Computed values

Task: estimate the rev-vdW-DF2//r2SCAN+rVV10 result for a neutral N atom on Si's site in H:Si(001)-2×1 (cell area 2.36 nm²) (remark: r2SCAN+rVV10 missed its lab check).
Answer: segregation energy from the ninth atomic layer to the top atomic layer, with that site's H gone to the gas as ½ H2 (negative if favourable) -1.37 eV